When In2O3 (Ia-3) with Bi on 6.25% of the In sites (1.9×10²¹ cm⁻³) (periodic array of neutral dopants, site beside 6 O, at the undoped r2SCAN lattice, site symmetry -3, no spin-orbit coupling) is calculated with TASK on r²SCAN geometries (remark: not checked against measurements; another form is close in energy, and other methods may prefer it), the theoretical average position of the impurity-derived gap band with respect to the valence band top is 1.07 eV, the theoretical minimum energy E_min of the impurity-derived gap states (vs. VBM) is 0.76 eV, the theoretical E_top − E_VBM for the impurity band in the gap is 1.14 eV, the occupied fraction of the impurity-derived gap states is 100 %, the in-gap IB weight on Bi is 25 % and the projection of the in-gap impurity band onto the atoms adjacent to Bi is 62 %.
We ran r²SCAN on heavily bismuth-doped AlN (P63mc, 2.78% of the nitrogen replaced, 1.3×10²¹ dopant atoms/cm³) (regularly spaced neutral dopants, constrained to the pristine r2SCAN cell, no SO coupling) (remark: not checked against measurements) and found that its theoretical average position of the impurity-derived gap band with respect to the valence band top is 1.93 eV, its theoretical minimum energy E_min of the impurity-derived gap states (vs. VBM) is 1.68 eV, its theoretical E_top − E_VBM for the impurity band in the gap is 2.33 eV, its occupied fraction of the impurity-derived gap states is 100 %, its in-gap IB weight on Bi is 44 % and its projection of the in-gap impurity band onto the atoms adjacent to Bi is 14 %.
We ran LAK on r²SCAN geometries on Ge:Ti (Fd-3m, [Ti] = 6.8×10²⁰ cm⁻³, 1.56% of Ge sites) (neutral dopants in a periodic supercell, undoped r2SCAN lattice parameters, without SOC, CBM taken at L) (remark: not checked against measurements) and found that its theoretical average position of the impurity-derived gap band with respect to the valence band top is 0.87 eV, its theoretical minimum energy E_min of the impurity-derived gap states (vs. VBM) is 0.74 eV, its theoretical E_top − E_VBM for the impurity band in the gap is 0.98 eV, its occupied fraction of the impurity-derived gap states is 0.0 %, its in-gap IB weight on Ti is 76 % and its projection of the in-gap impurity band onto the atoms adjacent to Ti is 4 %.
When Ti-doped Ge (Fd-3m, 3.12 at.% substitutional Ti, 1.4×10²¹ cm⁻³) (neutral dopants in a periodic supercell, undoped r2SCAN lattice parameters, without SOC, CBM taken at L) is calculated with r²SCAN (remark: not checked against measurements), the theoretical average position of the impurity-derived gap band with respect to the valence band top is 0.76 eV, the theoretical minimum energy E_min of the impurity-derived gap states (vs. VBM) is 0.56 eV, the theoretical E_top − E_VBM for the impurity band in the gap is 0.82 eV, the occupied fraction of the impurity-derived gap states is 0.0 %, the in-gap IB weight on Ti is 72 % and the projection of the in-gap impurity band onto the atoms adjacent to Ti is 5 %.